DFT results

When rhombohedral Ca4PtO6 [R-3c] is calculated with r²SCAN, the calculated energy band gap is 2.86 eV.
We ran r²SCAN on monoclinic Rb3Ti8O17 [Cm] and found that its calculated energy band gap is 0.10 eV.
We ran r2SCAN+rVV10 on hexagonal ScWO3(OH)3 [P63] and found that its calculated energy band gap is 4.54 eV.
When rhombohedral Tm2CS [R-3m] is calculated with HSE (remark: 4f levels left out), the calculated energy band gap is 0.30 eV.
When AlSb is calculated with r2SCANh, the calculated energy band gap is 1.91 eV. Experimentally, it has a band gap of 1.62 eV (zincblende).
When hexagonal Sr3GeO [P63/mmc] is calculated with r2SCAN+rVV10, the calculated energy band gap is 1.03 eV.
When monoclinic Zn2As2O7 [C2/c] is calculated with r²SCAN, the calculated energy band gap is 2.78 eV.
When tetragonal Si13Se2 [P-4m2] is calculated with HSE, the calculated energy band gap is 0.80 eV.